Simulation summary

At the DFT-PBEsol level, VCoGe2 (P4/nmm) (-1% biaxial strain in the (001) plane) shows a DOS near EF (about ±0.2 eV) of 0.760 states/eV per atom, a strain energy Es of 2.792 meV/atom and an average in-plane stress (tensile positive) of -3.342 GPa.
According to SCAN+rVV10, PdCu2Al (P4/mmm) has a DOS near EF (about ±0.2 eV) of 0.395 states/eV per atom and an average Fermi velocity of 6.752 10⁵ m/s.
At the WC level, NbTiSb (I4mm) shows a DOS near EF (about ±0.2 eV) of 0.640 states/eV per atom and an average Fermi velocity of 3.597 10⁵ m/s.
At the WC level, Al₂Co₂AuFeTi₂ (P4̄m2) (remark: not the ground state) shows a DOS near EF (about ±0.2 eV) of 0.570 states/eV per atom, a spin polarization near the Fermi level of 14.21 % and a max. atomic spin moment ms of 1.035 μ_B.
According to AM05, Nb2VCr (P4/mmm) (on the lattice of Nb2VMo) has a DOS near EF (about ±0.2 eV) of 1.502 states/eV per atom and an average Fermi velocity of 3.778 10⁵ m/s.
At the DFT-r2SCAN level, PtIr (I4₁/amd) shows a DOS near EF (about ±0.2 eV) of 1.093 states/eV per atom, an average Fermi velocity of 4.613 10⁵ m/s, a Hill shear modulus of 146.0 GPa, a Hill Young's modulus EH of 380.9 GPa, a C11 of 483.4 GPa and a C12 of 249.6 GPa.
According to HSE12s+SOC, Hf₂S (P6₃/mmc) (remark: doubtful) has a DOS near EF (about ±0.2 eV) of 0.370 states/eV per atom.
According to rev-vdW-DF2, PtVS₂Se₂ (Pm) (lattice fixed to that of TaPtS₂Se₂) has a DOS near EF (about ±0.2 eV) of 0.413 states/eV per atom, a spin polarization near the Fermi level of 68.86 % and a max. atomic spin moment ms of 1.060 μ_B.
According to MS-B86bl, MgSnHfN (Cmcm) has a DOS near EF (about ±0.2 eV) of 0.367 states/eV per atom.
According to HSE12, Fe₂Si (P3̄m1) (ε_[0001] = +0.8%, uniaxial) has a DOS near EF (about ±0.2 eV) of 0.288 states/eV per atom, a spin polarization near the Fermi level of -28.29 % and a max. atomic spin moment ms of 3.057 μ_B.
At the PBEsol+U level, AlZr₂O (P6₃/mmc) shows a DOS near EF (about ±0.2 eV) of 0.654 states/eV per atom.
According to DFT-PBEsol, AgNiTi₄ (P4/mmm) ((110)-plane biaxial strain: +2%) has a DOS near EF (about ±0.2 eV) of 0.739 states/eV per atom, a strain energy Es of 6.069 meV/atom and an average in-plane stress (tensile positive) of 3.074 GPa.